A Zn atom (neighbours O at 1.85, 1.90 and 1.99 Å; nearest metal Zn at 2.95 Å; 2.43 Å from the defect) at an O vacancy (charge +1; the missing O was bonded to 1 In, 1 Ga and 1 Zn; nearest metals In at 2.1 Å, Ga at 2.2 Å, Zn at 2.4 Å, Zn at 3.2 Å and Ga at 3.2 Å) in amorphous 1:3:6 indium-gallium-zinc oxide was studied in r²SCAN (remark: not checked against measurements; a learned potential made the glass; it may ionize in a larger cell; the isotropic part lacks core polarization; this form is never the stable one in HSE06), where its contact hyperfine coupling to the Zn-67 nucleus equals 12.9 MHz, its smallest-magnitude principal value of the ⁶⁷Zn hyperfine tensor equals 10.2 MHz, its principal ⁶⁷Zn hyperfine coupling constant of intermediate magnitude equals 12.0 MHz and its principal ⁶⁷Zn HFCC (largest in magnitude) equals 16.5 MHz.
A Zn atom (neighbours O at 1.89, 2.08, 2.10 and 2.13 Å; nearest metal Zn at 3.02 Å; 4.87 Å from the defect) at an O vacancy (charge +1; the missing O was bonded to 2 In and 1 Zn; nearest metals In at 2.0 Å, In at 2.5 Å, Zn at 2.7 Å, Ga at 3.3 Å and In at 3.6 Å) in low-density a-InGaZnO₄ model with ρ = 4.75 g·cm⁻³ was studied in LAK on r²SCAN geometries (remark: not checked against measurements; a learned potential made the glass; the isotropic part lacks core polarization; this form is never the stable one in HSE06), where its contact hyperfine coupling to the Zn-67 nucleus equals 11.7 MHz, its smallest-magnitude principal value of the ⁶⁷Zn hyperfine tensor equals 11.1 MHz, its principal ⁶⁷Zn hyperfine coupling constant of intermediate magnitude equals 11.2 MHz and its principal ⁶⁷Zn HFCC (largest in magnitude) equals 12.8 MHz.
A Zn atom (neighbours O at 1.91, 1.93 and 1.93 Å; nearest metal Zn at 2.95 Å; 1.92 Å from the defect) at an O vacancy (charge +1; the missing O was bonded to 4 Zn; nearest metals Zn at 1.7 Å, Zn at 1.9 Å, Zn at 2.1 Å, Zn at 2.5 Å and Zn at 3.4 Å) in gallium zinc oxide (amorphous, 1 Ga per 5 Zn) was studied in LAK on r²SCAN geometries (remark: not checked against measurements; a learned potential made the glass; the isotropic part lacks core polarization; this form is never the stable one in HSE06), where its contact hyperfine coupling to the Zn-67 nucleus equals 15.4 MHz, its smallest-magnitude principal value of the ⁶⁷Zn hyperfine tensor equals 10.6 MHz, its principal ⁶⁷Zn hyperfine coupling constant of intermediate magnitude equals 10.9 MHz and its principal ⁶⁷Zn HFCC (largest in magnitude) equals 24.8 MHz.
Within r²SCAN, a Zn atom (neighbours O at 1.92, 1.98 and 1.99 Å; nearest metal Ga at 2.73 Å; 1.93 Å from the defect) at an O vacancy (charge +1; the missing O was bonded to 1 Ga and 3 Zn; nearest metals Zn at 1.9 Å, Zn at 1.9 Å, Ga at 2.0 Å, Zn at 2.1 Å and Zn at 3.7 Å) in gallium zinc oxide (amorphous, 1 Ga per 1 Zn) (remark: not checked against measurements; a learned potential made the glass; the isotropic part lacks core polarization; this form is never the stable one in HSE06) is found to have a contact hyperfine coupling to the Zn-67 nucleus of 140 MHz, a smallest-magnitude principal value of the ⁶⁷Zn hyperfine tensor of 133 MHz, a principal ⁶⁷Zn hyperfine coupling constant of intermediate magnitude of 136 MHz and a principal ⁶⁷Zn HFCC (largest in magnitude) of 152 MHz.
Within r²SCAN, a Zn atom (neighbours O at 1.93, 1.94, 2.00 and 2.29 Å; nearest metal Zn at 2.91 Å; 1.99 Å from the defect) at an O vacancy (charge +1; the missing O was bonded to 1 Ga and 3 Zn; nearest metals Ga at 1.6 Å, Zn at 2.0 Å, Zn at 2.2 Å, Zn at 2.3 Å and Zn at 3.2 Å) in amorphous Ga-Zn oxide (Ga:Zn = 1:2) (remark: not checked against measurements; a learned potential made the glass; the isotropic part lacks core polarization; this form is never the stable one in HSE06) is found to have a contact hyperfine coupling to the Zn-67 nucleus of 24.3 MHz, a smallest-magnitude principal value of the ⁶⁷Zn hyperfine tensor of 20.3 MHz, a principal ⁶⁷Zn hyperfine coupling constant of intermediate magnitude of 21.7 MHz and a principal ⁶⁷Zn HFCC (largest in magnitude) of 30.8 MHz.